Relaxed structures from a DFT study of the aqueous cleavage of the Ge-Ge bond of GeH3-GeH3 (a cluster model of germanium) by F⁻ with NH4⁺; 3 further explicit waters, its parts already together

They can include metastable forms and fragments. Learned potentials proposed many of the starting structures.

The reactants' complex (1 F, 2 Ge, 16 H, 1 N and 3 O atoms, singlet), relaxed in B3LYP-D4 in a continuum of water:
23
pbc="F F F"
Ge 0.362 -1.829 -1.166
Ge -1.353 -0.837 -2.579
F -1.021 1.386 1.641
N 1.175 0.268 2.493
O 2.639 1.038 0.161
O -2.873 -0.394 1.184
O 0.248 2.208 -0.467
H 0.293 -3.368 -1.254
H 1.768 -1.387 -1.622
H 0.17 -1.421 0.305
H -1.177 0.693 -2.685
H -2.757 -1.114 -2.001
H -1.292 -1.421 -4.005
H 1.849 0.462 1.721
H 0.238 0.706 2.222
H 1.522 0.669 3.37
H 1.07 -0.745 2.608
H 1.805 1.465 -0.165
H 2.757 0.264 -0.411
H -2.161 0.286 1.331
H -2.792 -0.641 0.25
H -0.298 1.903 0.313
H -0.173 1.808 -1.244

The products' complex (1 F, 2 Ge, 16 H, 1 N and 3 O atoms, singlet), relaxed in B3LYP-D4 in a continuum of water:
23
pbc="F F F"
Ge -0.179 1.422 -1.409
Ge 3.037 -0.778 1.127
F -1.736 2.704 -0.536
N -2.987 0.912 0.886
O -1.191 -1.281 1.132
O 0.226 -2.133 -1.063
O 1.077 0.156 -2.157
H 0.178 2.649 -2.259
H -1.383 0.572 -1.821
H 0.337 1.382 0.033
H 4.191 -0.753 2.147
H 3.318 0.245 0.013
H 1.721 -0.418 1.837
H -2.52 1.694 0.323
H -3.851 0.616 0.421
H -3.219 1.243 1.828
H -2.336 0.095 0.957
H -0.5 -0.995 1.749
H -0.691 -1.575 0.327
H 0.995 -2.606 -0.709
H 0.607 -1.31 -1.488
H 2.927 -2.186 0.518
H 1.979 0.346 -1.858

An intermediate (1 F, 2 Ge, 16 H, 1 N and 3 O atoms, singlet), relaxed in B3LYP-D4 in a continuum of water:
23
pbc="F F F"
Ge -1.098 -1.388 -1.242
Ge 1.895 -2.564 0.277
F -2.51 -0.263 -1.721
N 0.691 2.184 -0.795
O -1.214 0.951 2.179
O -2.055 2.03 -0.231
O 1.433 0.581 1.413
H 0.063 -0.564 -1.792
H -1.499 -2.64 -2.023
H -1.308 -1.402 0.269
H 2.887 -3.143 -0.838
H 1.671 -3.975 0.996
H 0.59 -2.756 -0.676
H 1.073 3.135 -0.781
H 1.091 1.624 -0.008
H 0.928 1.738 -1.688
H -0.354 2.209 -0.679
H -1.608 0.078 2.328
H -0.269 0.767 1.966
H -1.859 1.633 0.652
H -2.34 1.274 -0.783
H 1.66 -0.353 1.142
H 2.131 0.844 2.034

An intermediate (1 F, 2 Ge, 16 H, 1 N and 3 O atoms, singlet), relaxed in B3LYP-D4 in a continuum of water:
23
pbc="F F F"
Ge 0.136 2.094 -0.477
Ge 0.765 -1.955 -2.226
F 1.249 3.087 0.672
N 0.136 -1.117 1.594
O 1.548 1.155 2.628
O -2.42 -0.512 0.515
O -1.3 0.609 -1.78
H 0.159 3.007 -1.701
H -1.108 2.121 0.405
H 0.995 0.836 -0.511
H 0.59 -3.496 -2.623
H 2.225 -1.822 -2.866
H 1.323 -2.281 -0.752
H 0.667 -1.5 0.795
H 0.62 -0.267 1.965
H 0.082 -1.828 2.33
H -0.828 -0.881 1.26
H 1.185 1.473 3.469
H 1.502 1.927 2.025
H -2.896 -1.326 0.292
H -2.16 -0.124 -0.351
H -0.737 -0.166 -2.09
H -1.734 0.964 -2.572
